Simulation summary

orthorhombic Au₅In₃ in Cmcm, #63, substitutional Zn impurity at the In site (Zn_In) (7-fold site), sublattice concentration 1/12 | vdW-DF-C09 (remark: doubtful: it includes the strain energy of another functional's geometry) | substitution energy: -0.09 eV
oP10-FeB₄, substitutional Al impurity at the B site (Al_B) (6-fold site), sublattice concentration 1/32 | GAM (remark: doubtful: it includes the strain energy of another functional's geometry) | substitution energy: 3.67 eV
CaTiO3 in Imma, P substituting for O (4-fold site), 1 in 24 | r2SCAN | substitution energy: 8.08 eV
B2 PdAl, substitutional Pt impurity at the Pd site (Pt_Pd), sublattice concentration 1/16 | HSE06 | substitution energy: -0.22 eV
monoclinic BaWO₄ in C2/c, #15, substitutional Se impurity at the W site (Se_W), sublattice concentration 1/4 | HSE06 (remark: doubtful) | substitution energy: 5.73 eV
cubic TbRuGa₃ in Pm-3m, #221, substitutional Ag impurity at the Ru site (Ag_Ru), sublattice concentration 1/6 | HSE06 (remark: doubtful: it includes the strain energy of another functional's geometry) | substitution energy: 1.39 eV
trigonal Cd₈S₃Se₅ in P3m1, #156, substitutional As impurity at the Se site (As_Se) (site 2 of 5), sublattice concentration 1/15 | r2SCAN | substitution energy: 2.26 eV
wurtzite-kesterite Ag₂ZnSiS₄, substitutional Cl impurity at the S site (Cl_S) (site 2 of 4), sublattice concentration 1/16 | LDA (remark: doubtful: it includes the strain energy of another functional's geometry) | substitution energy: 1.65 eV
orthorhombic YRhAuAg in Pmmm, #47, substitutional Cd impurity at the Ag site (Cd_Ag), sublattice concentration 1/8 | r2SCAN+SOC | substitution energy: 0.24 eV
Ta6WMo5 in C2/m, Hf substituting for Mo (site 3 of 3), 1 in 10 | PBEsol | substitution energy: 0.94 eV
Na4HF3 in Pm-3m, Li substituting for Na (next to 4 F and 2 H), 1 in 16 | HSE06 (remark: doubtful: it includes the strain energy of another functional's geometry) | substitution energy: -0.14 eV
hexagonal Ti₁₀Ga₃As₃ in P-62m, #189, substitutional vanadium impurity at the Ti site (next to 2 As, 3 Ga and 10 Ti), sublattice concentration 1/20 | PBEsol | substitution energy: 0.91 eV
orthorhombic InVO₄, substitutional Al impurity at the vanadium site (Al_V), sublattice concentration 1/6 | r2SCAN+rVV10 (remark: doubtful: it includes the strain energy of another functional's geometry) | substitution energy: 3.74 eV
rhombohedral Cd₅ZnTe₆ in R3, #146, substitutional Cl impurity at the Te site (Cl_Te) (site 3 of 4), sublattice concentration 1/12 | MACE-MPA-0+D3(BJ) (machine-learned potential) | substitution energy: -0.54 eV
ZrCo2Zn in P4/mmm, Mg substituting for Zn, 1 in 8 | BEEF-vdW (remark: doubtful: it includes the strain energy of another functional's geometry) | substitution energy: 0.42 eV
cubic PtZn₇ in Fm-3m, #225, substitutional Au impurity at the Pt site (Au_Pt), sublattice concentration 1/4 | optB88-vdW (remark: doubtful: it includes the strain energy of another functional's geometry) | substitution energy: 1.03 eV
tetragonal Ag₂GaBSe₄ in I-4, #82, substitutional Al impurity at the Ga site (Al_Ga), sublattice concentration 1/4 | HSE06 (remark: doubtful: it includes the strain energy of another functional's geometry) | substitution energy: -0.71 eV
zinc-blende InP in F-43m, Re substituting for In, 1 in 16 | MACE-MPA-0 (machine-learned potential) | substitution energy: 1.66 eV
NpS2 in P4/nmm, P substituting for S (8-fold site), 1 in 16 | LDA (remark: doubtful: it includes the strain energy of another functional's geometry) | substitution energy: 0.01 eV
Chevrel-phase SrMo₆Se₈, substitutional Ti impurity at the Mo site (Ti_Mo), sublattice concentration 1/12 | r2SCAN | substitution energy: -1.16 eV
orthorhombic GaSBr in Pmn2₁, #31, substitutional Al impurity at the Ga site (Al_Ga), sublattice concentration 1/8 | LDA (remark: doubtful: it includes the strain energy of another functional's geometry) | substitution energy: -1.04 eV
triclinic Hg₅ZnSeTe₅ in P1, #1, substitutional Sb impurity at the Te site (Sb_Te) (site 4 of 5), sublattice concentration 1/15 | PET-OMat-S (machine-learned potential) | substitution energy: 0.88 eV
D019 Ti₃Al, substitutional Nb impurity at the Al site (Nb_Al), sublattice concentration 1/6 | rSCAN (remark: doubtful: it includes the strain energy of another functional's geometry) | substitution energy: 1.93 eV
tetragonal AgAl₄ in I4/mmm, #139, substitutional Li impurity at the Ag site (Li_Ag), sublattice concentration 1/5 | WC (remark: doubtful: it includes the strain energy of another functional's geometry) | substitution energy: -0.39 eV
monazite-type CaSeO₄, substitutional F impurity at the O site (F_O) (site 4 of 4), sublattice concentration 1/16 | HSE06 | substitution energy: -0.42 eV
tetragonal Pt₆AuIn in P4/mmm, #123, substitutional Ag impurity at the Pt site (Ag_Pt) (next to 4 Au and 8 Pt), sublattice concentration 1/24 | PET-OMat-S (machine-learned potential) | substitution energy: 0.08 eV
trigonal TaSi₂ in P3₁12, #151, substitutional Ge impurity at the Ta site (Ge_Ta), sublattice concentration 1/9 | LDA (remark: doubtful: it includes the strain energy of another functional's geometry) | substitution energy: 4.37 eV
tetragonal TaRh₂Zn in I4/mmm, #139, substitutional Hg impurity at the Zn site (Hg_Zn), sublattice concentration 1/8 | BEEF-vdW (remark: doubtful: it includes the strain energy of another functional's geometry) | substitution energy: 1.69 eV
cubic MnAl in Pm-3m, #221, substitutional Co impurity at the Al site (Co_Al), sublattice concentration 1/16 | PBEsol | substitution energy: 0.63 eV
orthorhombic NiAgCu₂In₈ in C222, #21, substitutional Co impurity at the Cu site (Co_Cu) (next to 8 In and 2 Ni), sublattice concentration 1/6 | r2SCAN | substitution energy: 0.36 eV
orthorhombic Hf₂O in Pnnm, #58, substitutional N impurity at the O site (N_O), sublattice concentration 1/8 | LDA (remark: doubtful: it includes the strain energy of another functional's geometry) | substitution energy: 1.33 eV
trigonal Pt₂Si in P31m, #157, substitutional Zn impurity at the Pt site (Zn_Pt) (4-fold site), sublattice concentration 1/18 | HSE06 | substitution energy: 1.24 eV